{"compound": "CoRh3As4P4", "space_group": "P1", "method": "DFT-r2SCAN", "formation energy from the elements [eV per atom]": -0.60}